DFT results

dissociation of adsorbed cyclo[CH(O)CHCHCHCH] into adsorbed Cp and O on Pt(111) by r²SCAN+rVV10//rev-vdW-DF2 (remark: the same calculation in rev-vdW-DF2 missed its lab check) → energy barrier for the surface reaction from the adsorbed initial state 1.06 eV
CH3CHCHC_ads → CH2CHCHC_ads + H_ads on aluminum-terminated Ni2Al3(10-11) by r²SCAN+rVV10//rev-vdW-DF2 (remark: the same calculation in rev-vdW-DF2 missed its lab check) → energy barrier for the surface reaction from the adsorbed initial state 1.13 eV